Calculated properties

lead palladium oxide (space group Imma), $\mathrm{V_{O}}^{×}$, 32-atom host supercell, chemical potentials taken from the elemental phases; PBEsol; defect formation energy: 2.78 eV
BaMoO4 (space group P21/m); HLE16; mean clamped-ion dielectric constant: 2.869; zero-frequency electronic refractive index (directional average): 1.694